Simulation summary

orthorhombic Cu3Zn2Al (Cmmm, No. 65); r2SCAN meta-GGA; K0: 136 GPa
monoclinic V3MoRu (C2/m, No. 12); r2SCAN meta-GGA; K0: 246 GPa
Sr3Al2SbO9 (P-3m1); r2SCAN meta-GGA; K0: 173 GPa
tetragonal TiV2Fe3 (P4/mmm, No. 123); r2SCAN meta-GGA; K0: 116 GPa
orthorhombic MgPtCuAu (Pmmm, No. 47); r2SCAN meta-GGA; K0: 152 GPa
trigonal LaAgP2Se6 (P-31c, No. 163); r2SCAN+rVV10; K0: 23 GPa
Sc2Pt3Ge2 (Pbam); r2SCAN meta-GGA; K0: 165 GPa
Ca2ScRhO6 (P21/c); r2SCAN meta-GGA; K0: 167 GPa
tetragonal CaYAuIn (P4mm, No. 99); r2SCAN meta-GGA; K0: 56 GPa
orthorhombic Ti3InN (Cmcm, No. 63); r2SCAN meta-GGA; K0: 141 GPa
monoclinic Y2MnCoSi2C (Cm, No. 8); r2SCAN meta-GGA; K0: 114 GPa
AgAlP2O7 (P21/c); r2SCAN meta-GGA; K0: 112 GPa
anti-PbCl2-type Rb2S; r2SCAN+rVV10; K0: 19 GPa
orthorhombic DyNiSn (Pnma, No. 62); r2SCAN meta-GGA; K0: 99 GPa
Ca2NiRuSn4 (Amm2); r2SCAN meta-GGA; K0: 72 GPa
monoclinic La4N2Te2Se (C2/m, No. 12); r2SCAN+rVV10; K0: 53 GPa
monoclinic CaMgPtGa (C2/m, No. 12); r2SCAN meta-GGA; K0: 59 GPa
orthorhombic CoNiZn4 (Cmmm, No. 65); r2SCAN meta-GGA; K0: 92 GPa
orthorhombic TlSO3F (Pnma, No. 62); r2SCAN meta-GGA; K0: 24 GPa
η-Mo4Co2C; r2SCAN meta-GGA; K0: 285 GPa
orthorhombic Ca2Pd2Pt (Immm, No. 71); r2SCAN meta-GGA; K0: 88 GPa
monoclinic FeGa2VO6 (C2/c, No. 15); r2SCAN+U; K0: 171 GPa
hexagonal La3Mg3PdPt2 (P-62m, No. 189); r2SCAN meta-GGA; K0: 71 GPa
tetragonal Cu3ZnAl2 (P4/mmm, No. 123); r2SCAN meta-GGA; K0: 137 GPa